HSE predicts that Ba2 La1 O6 Ta1 [C2/m] has a mean distance from Ba to its 5 nearest neighbours of 2.776 Å.

GGA-PBEsol gives ordered Ba0.5Sr0.5Al2O4 [P1] a mean distance from Ba to its 5 nearest neighbours of 2.719 Å.